Calculated properties

Formula, Symmetry, Case, Functional, Remark, Result, measured
CoRuSi2, "P21, no. 4", "(100) slab, film thickness 9.1 Å", PBEsol, -, work function 4.50 eV, -
ZnPt8Sr3, "Cm, no. 8", -, r2SCAN+SOC, -, density of states within about 0.4 eV of the Fermi level 0.476 states/eV per atom, -
Al2V5C3, "R-3m, no. 166", "v_C^{×} center (site 1 of 2), 40-atom simulation cell", HSE06, -, density of states within about 0.4 eV of the Fermi level 0.386 states/eV per atom, -
In2NiPd, "Fm-3m, no. 225", "(110) slab, film thickness 4.5 Å", PBEsol, -, work function 4.53 eV, -
Y4SiPTe2, "P2/m, no. 10", "Te_Si^{×} center, 32-atom simulation cell", PBEsol, -, density of states within about 0.4 eV of the Fermi level 0.320 states/eV per atom, -
BiTl2ScS4, "P2/m, no. 10", "P_S center (6-fold site), 1 out of 16", MACE-MPA-0 (machine-learned potential), -, substitution energy 1.63 eV, -
BiPdTi6, "Pm-3, no. 200", "Pb_Bi center, 1 out of 4", HSE06, -, substitution energy 0.19 eV, -
PtSn2S4Se2, "Cm, no. 8", "two-dimensional structure, thickness of 2 layers", rVV10, -, hole mass (harmonic mean over directions) 0.450 m_e, -
CoRuSr2Si2, "P-4m2, no. 115", -, PBEsol, -, volume 22.9 Å³/atom, -
WTiB2, "Amm2, no. 38", "(110) slab, film thickness 5.5 Å", MS-B86bl, -, density of states within about 0.2 eV of the Fermi level 0.511 states/eV per atom, -
InZn2AgSr, "Imm2, no. 44", "(100) slab, film thickness 4.3 Å", optPBE-vdW, -, work function 3.58 eV, -
ordered Ga0.6Al0.4As, "I-4m2, no. 119", -, r2SCAN, -, calculated band gap 1.46 eV, "Ga0.6Al0.4As (alloy, F-43m): band gap 1.92 eV (film, 296 K, band-edge photoluminescence peak energy, composition by AES)"
AlMnV4, "P4/mmm, no. 123", "(110) slab, film thickness 8.4 Å", HSE06, -, work function 4.76 eV, -
YAuBi2, -, "(101) film, about 8 Å thick ({112} on the underlying tetragonal axes), with P for the outermost Bi", HSE06, -, work function 4.16 eV, -
AlRhRuTi, "F-43m, no. 216", "(110) slab, film thickness 10.6 Å", r2SCAN, -, mean distance to the nearest neighbour 2.560 Å; distance between the film's outermost nuclei 8.732 Å; shortest distance between two atoms 2.485 Å, -
Cd4S3Se, R3m, "Zn substituting for Cd (site 1 of 8), 1 in 24", HSE06, -, calculated widest gap near the Fermi level 1.631 eV; calculated gap between filled and empty levels 1.631 eV, -
Sc4HfAl2, R-3m, -, SevenNet-l3i5 (machine-learned potential), -, volume 21.2 Å³/atom, -
InGaBP3, Cm, "(010) surface, 7.3 Å film", r2SCAN+SOC, doubtful: it includes the strain energy of another functional's geometry, surface energy 0.69 J/m2, -
PbSnSi6C4Ge4, "Amm2, no. 38", -, MACE-MPA-0 (machine-learned potential), doubtful: it relaxed to a cell whose proportions differ from the given one's by over 8%, bulk modulus 79 GPa, -
Sn2Al3RhY3, "P-62m, no. 189", "(10-10) slab, film thickness 12.4 Å", r2SCAN, -, surface energy 1.07 J/m2, -
Zn2ZrMg, -, "(110)-oriented film, ≈12-Å-thick layer", r2SCAN, -, density of states within about 0.2 eV of the Fermi level 0.486 states/eV per atom, -
BaSrAgSb, F-43m, -, HSE06, -, calculated widest gap near the Fermi level 0.543 eV; calculated gap between filled and empty levels 0.543 eV, -
CsCl-type CsH, "Pm-3m, no. 221", "(110) slab, film thickness 13.1 Å", r2SCAN+D3(BJ), -, ionization potential 3.02 eV, -
SnSrF6, "Fm-3m, no. 225", -, HSE06, -, lattice constant a 8.768 Å; density 3.157 g/cm³; mean distance to the nearest neighbour 2.024 Å; shortest distance between two atoms 1.968 Å, "a = 8.594 Å (ordered ReO3 type, cubic, form listed for 953 K and below)"
BiAu2Ag2In2Sb, "Amm2, no. 38", -, r2SCAN, -, formation energy -0.02 eV/atom, -
MoNbS2Se2, "Cm, no. 8", -, rev-vdW-DF2, -, density of states within about 0.2 eV of the Fermi level 0.577 states/eV per atom, -
In2Se5, "I4/m, no. 87", "(100) slab, film thickness 10.9 Å", PET-MAD-S 1.6 (machine-learned potential), -, surface energy 0.20 J/m2, -
ordered Li3As0.5P0.5, "Amm2, no. 38", -, B1WC, -, calculated band gap 1.26 eV, -
Al2CuHf, "P4/mmm, no. 123", "Ti_Hf center, 1 out of 8", PBEsol, -, density of states within about 0.4 eV of the Fermi level 0.387 states/eV per atom, -
BeNaAs, "P63/mmc, no. 194", "Sr_Na center, 1 out of 8", HSE06, -, substitution energy -0.29 eV, -
Ti6CuGa2, P-62m, "(10-10) surface, 12.6 Å film", r2SCAN, -, mean distance to the nearest neighbour 2.626 Å; distance between the film's outermost nuclei 11.13 Å; shortest distance between two atoms 2.493 Å, -
GaZr4Si, "I422, no. 97", "V_Zr^{×} center, 24-atom simulation cell", r2SCAN, -, mean outward shift of the defect site's first shell of neighbours 0.002 Å; largest shift of a host atom 0.168 Å, -